At the MACE-MPA-0 (machine-learned potential) level, ordered Si0.5Ge0.5O2 (C2/c) shows an energy relative to the composition-weighted average of SiO2 and GeO2 in their C2/c forms of 10.80 meV per atom.